Formula; Symmetry; Case; Theory; Remark; Result
Ir9 V2 Zn1; P4/mmm; -; vdW-DF2; -; electronic DOS in a window of about ±0.4 eV centered on the Fermi energy 0.788 states/eV per atom
SbAs; Imm2; -; r2SCAN+D3(BJ); doubtful; electronic DOS in a window of about ±0.4 eV centered on the Fermi energy 0.108 states/eV per atom
Sc3 Se2 Si1; Immm; Se-site S (S_Se), dopant: S, 25%; r2SCAN; -; electronic DOS in a window of about ±0.4 eV centered on the Fermi energy 0.333 states/eV per atom
Ag2 Ba1 Ga1 Ge1; P4/nmm; neutral Ba vacancy defect (Vac_Ba), 30 atoms/cell; PBEsol; -; electronic DOS in a window of about ±0.4 eV centered on the Fermi energy 0.542 states/eV per atom
Ga1 Zr2; P6_3/mmc; neutral Ga vacancy defect (Vac_Ga), 36 atoms/cell; PBEsol; -; electronic DOS in a window of about ±0.4 eV centered on the Fermi energy 1.005 states/eV per atom
Mg5 Pd1 Zn2; Fmmm; -; HISS; -; electronic DOS in a window of about ±0.4 eV centered on the Fermi energy 0.254 states/eV per atom
Al1 Sn2 Zr5; C2/c; neutral Al vacancy defect (Vac_Al), 32 atoms/cell; r2SCAN; -; electronic DOS in a window of about ±0.4 eV centered on the Fermi energy 0.987 states/eV per atom
Al1 C4 Ta2 Ti1; P2/m; -; r2SCAN+rVV10; -; electronic DOS in a window of about ±0.4 eV centered on the Fermi energy 0.206 states/eV per atom
Fe2 N1 Ni1 Pt1; P4/mmm; -; PBEsol; -; "electronic DOS in a window of about ±0.4 eV centered on the Fermi energy 0.835 states/eV per atom; spin polarisation of the electronic states near the Fermi level -54.01 %; largest on-site spin moment 2.446 μB"
Ag4 Al5 Ca2; Fmmm; neutral native Ca interstitial (Ca_i), 33 atoms/cell; r2SCAN; -; electronic DOS in a window of about ±0.4 eV centered on the Fermi energy 0.321 states/eV per atom
Fe1 Mn1 Ni4 Pt2; Pmm2; -; r2SCAN+rVV10; -; "electronic DOS in a window of about ±0.4 eV centered on the Fermi energy 0.496 states/eV per atom; spin polarisation of the electronic states near the Fermi level -35.02 %; largest on-site spin moment 3.909 μB"
Fe1 S4 Sc2; I4_1/amd; neutral interstitial Li (Li_i), 28 atoms/cell; r2SCAN; -; "electronic DOS in a window of about ±0.4 eV centered on the Fermi energy 0.206 states/eV per atom; spin polarisation of the electronic states near the Fermi level -95.60 %; total magnetic moment per cell 15 μB; largest on-site spin moment 3.353 μB"
Ca1 Ga4 Ti2; I4/mmm; neutral native Ga interstitial (Ga_i), 28 atoms/cell; HISS; -; electronic DOS in a window of about ±0.4 eV centered on the Fermi energy 0.438 states/eV per atom
Al1 Pd2 Y1; P6_3/mmc; neutral antisite Y on the Pd sublattice (Y_Pd), 32 atoms/cell; LDA; -; electronic DOS in a window of about ±0.4 eV centered on the Fermi energy 0.561 states/eV per atom
Hf1 N6 Ti1 Zr4; Pm; -; v2-sregTM; -; electronic DOS in a window of about ±0.4 eV centered on the Fermi energy 0.351 states/eV per atom
Ag1 Pd9 Sn2; P4/mmm; Pd-site Cu (Cu_Pd) (site 2 of 4), site fraction 1/18; HISS; -; electronic DOS in a window of about ±0.4 eV centered on the Fermi energy 0.356 states/eV per atom
Hf1 Mo1 Rh1 Zr1; F-43m; Rh-site Fe (Fe_Rh), site fraction 1/8; r2SCAN; -; "electronic DOS in a window of about ±0.4 eV centered on the Fermi energy 0.718 states/eV per atom; spin polarisation of the electronic states near the Fermi level -15.68 %; total magnetic moment per cell 3.801 μB; largest on-site spin moment 3.067 μB"
gamma-Nb4N3; I4/mmm; Na substituting for Nb (5-fold site), 1 in 20; r2SCAN; -; electronic DOS in a window of about ±0.4 eV centered on the Fermi energy 0.398 states/eV per atom
Al1 B4 Mo1; Immm; B-site S (S_B), site fraction 1/16; r2SCAN+SOC; -; electronic DOS in a window of about ±0.4 eV centered on the Fermi energy 0.247 states/eV per atom
Ga5 Ta6; P6_3/mmc; neutral Ta vacancy defect (Vac_Ta) (11-fold site), 44 atoms/cell; PBEsol; -; electronic DOS in a window of about ±0.4 eV centered on the Fermi energy 0.485 states/eV per atom
Ge2 Ni2 Yb1; I4/mmm; neutral interstitial B (B_i), 25 atoms/cell; HSE06; -; electronic DOS in a window of about ±0.4 eV centered on the Fermi energy 0.452 states/eV per atom
Ca1 Co2 P1 Si1; I4mm; neutral antisite Co on the Si sublattice (Co_Si), 25 atoms/cell; HSE06; -; electronic DOS in a window of about ±0.4 eV centered on the Fermi energy 0.255 states/eV per atom
In3AsS2; Immm; -; optPBE-vdW; -; electronic DOS in a window of about ±0.4 eV centered on the Fermi energy 0.259 states/eV per atom
Ag1 Pt2 Se4; I4_1/amd; Pt-site Ir (Ir_Pt), site fraction 1/8; MS-PBEl; -; electronic DOS in a window of about ±0.4 eV centered on the Fermi energy 0.402 states/eV per atom